We ran PBEsol+D3(BJ) on rhombohedral CsRbHCl in R3m, No. 160 and found that its mean atomic volume is 31.5 Å³ per atom.
We ran PBEsol on tetragonal Ta$_{2}$MoSi$_{2}$ in P4/mbm, No. 127 and found that its electronic density of states near the Fermi level (within about 0.2 eV) is 0.582 states/eV per atom, its G$_{H}$ is 128.8 GPa, its E$_{Hill}$ is 325.7 GPa, its stiffness matrix element C11 is 405.4 GPa, its stiffness matrix element C12 is 150.4 GPa and its stiffness matrix element C13 is 166.5 GPa.
When a thin (100)-oriented layer of ZrPd$_{2}$Cu (film thickness ca. 8 Å, Miller indices {110} referred to the underlying tetragonal lattice) is calculated with vdW-DF3-opt1, the electronic density of states near the Fermi level (within about 0.2 eV) is 0.887 states/eV per atom.
When a W substitutional on Cd (W$_\text{Cd}$) in tetragonal CdAs$_{2}$ in I4$_{1}$22, No. 98 (1 out of 8) is calculated with r2SCAN (remark: doubtful: the moment doesn't fit the electron count, so bands are partly filled on this k-mesh), the total magnetic moment per cell is 1.862 Bohr magnetons and the largest local magnetic moment (spin contribution) is 1.179 Bohr magnetons.
We ran HSE06 on a (100) slab of orthorhombic Mg$_{3}$IrCu in Cmcm, No. 63 (8.9 Å thick layer) and found that its theoretical E$_{gap}$ is 0.00 eV.
We ran r2SCAN on a (010) slab of monoclinic Ag$_{2}$GaS$_{3}$ in Cc, No. 9 (17.9 Å thick layer) and found that its WF is 6.16 eV.
We ran SOGGA on a (110) slab of tetragonal Ti$_{3}$Cu in P4/mmm, No. 123 (4.0 Å thick layer) and found that its WF is 4.03 eV.
We ran SevenNet-0 (machine-learned potential) on tetragonal BaAg$_{2}$BSe$_{4}$ in I$\bar{4}$2m, No. 121 and found that its enthalpy of formation is -0.65 eV atom⁻¹.
When a (10$\bar{1}$0) slab of trigonal Ca$_{2}$Au$_{6}$Sb in P$\bar{3}$m1, No. 164 (16.5 Å thick layer) is calculated with HSE06, the theoretical E$_{gap}$ is 0.00 eV.
When a Zn substitutional on Ga (Zn$_\text{Ga}$) (next to 1 In and 3 Se) in trigonal In$_{4}$Ga$_{2}$TeSe$_{5}$ in P3m1, No. 156 (1 out of 6) is calculated with r²SCAN+D3(BJ) (remark: doubtful), the total magnetic moment per cell is 0.125 Bohr magnetons and the largest local magnetic moment (spin contribution) is 0.016 Bohr magnetons.
We ran r2SCAN on the (010) surface of TiRu3Al2 in Cmmm (19.0 Å film) and found that its E$_{surf}$ is 2.34 J/m2.
We ran rMS-RPBEl on a neutral missing Na atom (v$_\text{Na}$) (site 1 of 2) in tetragonal Na$_{2}$MnSnSe$_{4}$ in P$\bar{4}$, No. 81 (32 atoms per supercell) and found that its total magnetic moment per cell is 1 Bohr magnetons and its largest local magnetic moment (spin contribution) is 4.381 Bohr magnetons.
We ran r2SCAN on hexagonal CaAl$_{2}$Si$_{2}$ in P6$_{3}$/mmc, No. 194 and found that its electronic density of states near the Fermi level (within about 0.4 eV) is 0.148 states/eV per atom.
When orthorhombic PbO$_{2}$ in Pnma, No. 62 is calculated with PBEsol+D3(BJ) (remark: doubtful: it includes the strain energy of another functional's geometry), the enthalpy of formation is -1.00 eV atom⁻¹. Experimentally, PbO2 (rutile, P42/mnm) has a formation enthalpy of -277 kJ/mol, or -0.957 eV/atom (298 K).
We ran OFR2 on Mn3Cr5Fe3Si5 in R3m (remark: doubtful: the run may have ended in a false, metastable or unconverged electronic or spin state) and found that its net magnetic moment μ is 0.79 μB/atom.
We ran r2SCAN on a neutral missing Cu atom (v$_\text{Cu}$) (site 3 of 3) in monoclinic Sr$_{2}$LaCu$_{9}$ in C2/m, No. 12 (36-atom supercell, referenced to the pure elements) and found that its formation enthalpy is 0.87 eV.
We ran TM on As substituting for Se in Ag3TeSe3Br in R3m (1 in 12) and found that its theoretical largest gap near E$_{F}$ is 0.353 eV and its theoretical occupied-unoccupied gap is 0.200 eV.
We ran r2SCAN on rhombohedral GaSb in R$\bar{3}$m, No. 166 and found that its a is 4.344 Å and its unit-cell edge length c is 21.35 Å.
We ran LDA on a substitutional As atom (As$_\text{Pd}$) in face-centered cubic Pd (1 out of 27) and found that its electronic density of states near the Fermi level (within about 0.4 eV) is 1.561 states/eV per atom.
We ran PBEsol on a (100) slab of tetragonal CeTiGe in P4/nmm, No. 129 (8.0 Å thick layer) and found that its electronic density of states near the Fermi level (within about 0.2 eV) is 2.737 states/eV per atom, its electron spin polarization in an energy window around E$_{F}$ is 52.51 % and its largest local magnetic moment (spin contribution) is 0.980 Bohr magnetons.
When a Ga substitutional on Si (Ga$_\text{Si}$) in trigonal BaSr$_{2}$MgSi$_{2}$O$_{8}$ in P$\bar{3}$m1, No. 164 (1 out of 6) is calculated with SOGGA11, the theoretical largest gap near E$_{F}$ is 5.414 eV and the theoretical occupied-unoccupied gap is 0.000 eV.
When a Br substitutional on Te (Br$_\text{Te}$) (site 1 of 4) in trigonal ordered InTe$_{0.5}$Se$_{0.375}$S$_{0.125}$ in P3m1, No. 156 (1 out of 12) is calculated with r²SCAN+D3(BJ)-ATM (remark: doubtful), the ΔE$_{sub}$ is 0.23 eV.
We ran r2SCAN on a neutral missing W atom (v$_\text{W}$) in orthorhombic YWN$_{3}$ in Cmcm, No. 63 (30 atoms per supercell) and found that its average outward displacement of the defect's nearest neighbors is 0.196 Å and its largest host-atom relaxation distance is 0.274 Å.
We ran HISS on a (111) slab of cubic Rb$_{2}$RuI$_{6}$ in Fm$\bar{3}$m, No. 225 (12.7 Å thick layer) and found that its electron affinity χ is 4.71 eV.